Compound, Space group, System, Method, Result
rhombohedral Ba₆Re₂N₆O, "R3̄, No. 148", -0.8% (0001) biaxial strain, hybrid DFT (HSE06), DOS near E_F (about ±0.4 eV) 0.365 states/eV per atom; maximum local spin moment 0.096 μB
trigonal Ti₂Si₂MoC₅, "P3m1, No. 156", "P3m1 ordered phase, 25% dissimilar pairs", revTPSS, DOS near E_F (about ±0.4 eV) 0.313 states/eV per atom
monoclinic Ag₉Cu₃Sn₄, "Pm, No. 6", -3% (010) biaxial strain, DFT-LDA, DOS near E_F (about ±0.4 eV) 0.254 states/eV per atom
tetragonal SiPd₂, "I4/mmm, No. 139", -, DFT (PBEsol), DOS near E_F (about ±0.4 eV) 0.340 states/eV per atom
orthorhombic SrCaNb₂O₆, "Pmn2₁, No. 31", -, DFT-LDA, DOS near E_F (about ±0.4 eV) 0.297 states/eV per atom
MoIr, Pnma, -2% uniaxial strain along [001], DFT (PBEsol), DOS near E_F (about ±0.4 eV) 0.758 states/eV per atom; strain energy E_s 9.075 meV atom⁻¹; longitudinal stress in uniaxial tension (+) or compression (−) -9.593 GPa
orthorhombic MnFeCo₃Ni₃, "Cccm, No. 66", +1% (001) biaxial strain, DFT (PBEsol), DOS near E_F (about ±0.4 eV) 1.247 states/eV per atom; spin polarization near E_F -5.85 %; maximum local spin moment 2.660 μB; strain energy E_s 1.383 meV atom⁻¹; average in-plane stress (σ_xx + σ_yy)/2 (tensile > 0) 1.976 GPa
hexagonal Ti₂Co₃Si, "P6₃/mmc, No. 194", -, DFT (r2SCAN), DOS near E_F (about ±0.4 eV) 0.956 states/eV per atom; G_Hill 103.7 GPa; E_VRH 269.0 GPa; elastic constant C11 419.1 GPa; elastic constant C12 106.7 GPa; elastic constant C13 134.8 GPa